Calculated properties

With rev-vdW-DF2//r²SCAN+rVV10, we obtain for the removal of one surface atom as Pd(g) on bare Pd(111) following oxygen adsorption, 22.9 × 10¹⁴ cm⁻² O added (lateral cell area of 0.79 nm²) (remark: not checked against measurements; a rebuilt layer, which a real surface needn't reach; an upper bound; its electronic state is in doubt; r2SCAN+rVV10's magnetism here may be an artefact) an energy of removal at the most favourable site found, using surface ligands where any are needed of 4.55 eV. With rev-vdW-DF2//r²SCAN+rVV10, we obtain for the removal of one surface atom as Cu(g) on bare Cu(100) following fluorine adsorption, 7.9 × 10¹⁴ cm⁻² F added (lateral cell area of 1.01 nm²) (remark: not checked against measurements; an upper bound) an energy of removal at the most favourable site found, using surface ligands where any are needed of 3.71 eV. Calculations on the removal of one surface atom as CS2(g) on 7.5 S/nm² adsorbed on the initially bare 4H-SiC (112̄0) surface (lateral cell area of 1.07 nm²) with RPBE//r²SCAN+rVV10 (remark: not checked against measurements; an upper bound) yield an energy of removal at the most favourable site found, using surface ligands where any are needed of 2.73 eV. With rev-vdW-DF2//r²SCAN+rVV10, we obtain for the removal of one surface atom as AuF3(g) on bare Au(100) following fluorine adsorption, 23.8 × 10¹⁴ cm⁻² F added (lateral cell area of 1.34 nm²) (remark: not checked against measurements; a rebuilt layer, which a real surface needn't reach; an upper bound) an energy of removal at the most favourable site found, using surface ligands where any are needed of 2.25 eV. With RPBE//r²SCAN+rVV10, we obtain for the removal of one surface atom as AsBr3(g) on GaAs (110) surface, bare before adsorption, with 4.4 × 10¹⁴ Br atoms/cm² adsorbed (lateral cell area of 1.35 nm²) (remark: not checked against measurements; a rebuilt layer, which a real surface needn't reach; an upper bound) an energy of removal at the most favourable site found, using surface ligands where any are needed of 3.99 eV. With rev-vdW-DF2//r²SCAN+rVV10, we obtain for the removal of one surface atom as SiF4(g) on OH-terminated Si(111) face (OH:Si = 1:1 in the top layer) after 7.8 OH per nm² are replaced by F (lateral cell area of 1.15 nm²) (remark: not checked against measurements; an upper bound) an energy of removal at the most favourable site found, using surface ligands where any are needed of 4.44 eV. With rev-vdW-DF2//r²SCAN+rVV10, we obtain for the removal of one surface atom as GeCl4(g) on Ge(110), each top Ge atom capped by one H, after adsorption of 4.4 HCl nm⁻² (lateral cell area of 1.36 nm²) (remark: not checked against measurements; a rebuilt layer, which a real surface needn't reach; an upper bound) an energy of removal at the most favourable site found, using surface ligands where any are needed of 1.80 eV. With rev-vdW-DF2//r²SCAN+rVV10, we obtain for the removal of one surface atom as H2O(g) on initially clean (11̄02) facet of α-phase Al₂O₃ with HBr adsorbed to a surface density of 8.2 × 10¹⁴ molecules/cm² (lateral cell area of 1.22 nm²) (remark: not checked against measurements; a rebuilt layer, which a real surface needn't reach; an upper bound) an energy of removal at the most favourable site found, using surface ligands where any are needed of 1.95 eV.